Simulation summary

tetragonal ordered PbMo₀.₅W₀.₅O₄ in I4̄, no. 82
functional: PET-OMAD-S (machine-learned potential)
transverse elastic wave velocity in the polycrystal: 1.769 km s⁻¹
Debye temperature from elastic wave velocities: 241.1 K

cubic AgLa in Pm3̄m, no. 221
functional: DFT (PBEsol)
remark: doubtful
VRH shear modulus G: 11.96 GPa
VRH Young's modulus: 33.56 GPa
isotropic Poisson ratio (VRH): 0.403